{"formula": "FeCu2", "sg": "Fmmm", "case": "+1.5% equibiaxial strain in (001)", "xc": "MACE-MPA-0 (machine-learned potential)", "remark": "not the ground state", "energy relative to the unstrained structure [meV atom⁻¹]": 2.529, "mean in-plane stress (negative in compression) [GPa]": 2.143}
{"formula": "Ag2ZnSiS4", "sg": "I-4", "case": "-3% biaxial strain in the (001) plane", "xc": "r2SCAN", "energy relative to the unstrained structure [meV atom⁻¹]": 8.066, "mean in-plane stress (negative in compression) [GPa]": -2.087}
{"formula": "anatase TiO2", "sg": "I41/amd", "case": "+3.38% shear strain between [001] and [100]", "xc": "Buckingham (force field)", "energy relative to the unstrained structure [meV atom⁻¹]": 1.036, "shearing stress (τ) [GPa]": 0.881}
{"formula": "niobium", "case": "-1.6% equibiaxial strain in (110)", "xc": "ADP (force field)", "energy relative to the unstrained structure [meV atom⁻¹]": 6.469, "mean in-plane stress (negative in compression) [GPa]": -3.672}
{"formula": "Mo2As3", "sg": "C2/m", "case": "+1.6% biaxial strain in the (001) plane", "xc": "PET-MAD-S 1.6 (machine-learned potential)", "energy relative to the unstrained structure [meV atom⁻¹]": 6.200, "mean in-plane stress (negative in compression) [GPa]": 3.467}
{"formula": "BaTl2Se2O8", "sg": "R-3m", "case": "+1.8% shear strain between [0001] and [11-20]", "xc": "PBEsol", "energy relative to the unstrained structure [meV atom⁻¹]": 0.207, "shearing stress (τ) [GPa]": 0.220}
{"formula": "carbon tetraiodide", "sg": "I-42m", "case": "under uniaxial strain of -0.8% in the [110] direction", "xc": "rev-vdW-DF2", "energy relative to the unstrained structure [meV atom⁻¹]": 0.126, "uniaxial stress (tension positive) [GPa]": -0.113}
{"formula": "MnGaGe", "sg": "P4/nmm", "case": "+1.2% biaxial strain in the (001) plane", "xc": "rSCAN", "remark": "doubtful", "energy relative to the unstrained structure [meV atom⁻¹]": 0.383, "mean in-plane stress (negative in compression) [GPa]": -0.579}
{"formula": "Sn6S2PoTe3", "sg": "C2/m", "case": "under uniaxial strain of +2.25% in the [010] direction", "xc": "PBEsol", "energy relative to the unstrained structure [meV atom⁻¹]": 1.784, "uniaxial stress (tension positive) [GPa]": 0.860}
{"formula": "UCuSn", "sg": "P6_3/mmc", "case": "+1% equibiaxial strain in (0001)", "xc": "CHGNet 0.3.0 (machine-learned potential)", "energy relative to the unstrained structure [meV atom⁻¹]": 0.559, "mean in-plane stress (negative in compression) [GPa]": -0.221}
{"formula": "Sr2Sc2O5", "sg": "P4/mmm", "case": "under uniaxial strain of -3% in the [100] direction", "xc": "PBEsol", "energy relative to the unstrained structure [meV atom⁻¹]": 0.511, "uniaxial stress (tension positive) [GPa]": -0.480}
{"formula": "Cu3AsS4", "sg": "I-42m", "case": "+2.4% (100) biaxial strain, out-of-plane dimension fixed", "xc": "PET-OMAD-S (machine-learned potential)", "energy relative to the unstrained structure [meV atom⁻¹]": 10.48, "mean in-plane stress (negative in compression) [GPa]": 3.732}